First-principles data

Compound; Symmetry; Functional; Result
Rb2Na2CmO4; C2/m; r2SCAN shifted to the HSE06 gap; "refractive index at 589 nm for light polarized at 22° to a 1.78; refractive index at 589 nm in a direction 17° from the b axis 1.80; refractive index at 589 nm at 60° to the c axis 2.03"
C12H11NO2S2; P-1; r2SCAN+rVV10 shifted to the HSE06 gap; "refractive index at 589 nm at 36° to the c axis 1.59; refractive index at 589 nm in a direction 36° from the b axis 1.99; refractive index at 589 nm for light polarized at 33° to a 2.29"
Hg2TeO4; C2/c; r2SCAN+rVV10 shifted to the HSE06 gap; "RI (λ = 589 nm, ⊥ ab plane) 2.14; real part of the refractive index for E ∥ b at 589 nm 2.22; a-axis refractive index at 589 nm 2.67"
AmCs5O6; C2/m; r2SCAN shifted to the HSE06 gap; "refractive index at 589 nm for light polarized at 19° to a 1.78; real part of the refractive index for E ∥ b at 589 nm 1.80; refractive index at 589 nm at 39° to the c axis 1.90"
C4H18B12; C2/c; r2SCAN+rVV10 shifted to the HSE06 gap; "refractive index n for 589 nm light polarised almost normal to the a–b plane 1.79; refractive index at 589 nm for light polarized at 6° to a 1.82; real part of the refractive index for E ∥ b at 589 nm 1.83"
Co2Tl2KF7; C2; r2SCAN+U shifted to the HSE06 gap; "refractive index at 589 nm at 48° to the c axis 1.77; real part of the refractive index for E ∥ b at 589 nm 1.79; refractive index at 589 nm for light polarized at 41° to a 1.80"
Ga12BaO19; P63mc; r2SCAN shifted to the HSE06 gap; "ordinary refractive index at 589 nm 1.94; index of refraction along c at a wavelength of 589 nm 1.92"
Fe4P3O12; Cc; r2SCAN+U shifted to the HSE06 gap; "refractive index at 589 nm for light polarized at 13° to a 1.79; refractive index at 589 nm at 38° to the c axis 1.82; real part of the refractive index for E ∥ b at 589 nm 1.89"